DFT results

Formula; System; Functional; Remark; Core-level Mg 2p3/2 binding energy (from the vacuum level of the adsorbate-free surface, calibrated to one measured line) [eV]
bare MgO (100) substrate; "surface Mg atom (bonded to 5 O, and to N of the adsorbate; 0.2 Å above the adsorbate-free surface's top heavy atom; one of 3 alike) beside intact adsorbed Ti(NMe2)4, θ = 0.71 nm⁻²"; HSE06 ΔSCF on r2SCAN+rVV10 geometries; "its lab check passed, but had no case like this; its calibration, in a metal, may not carry over"; 53.57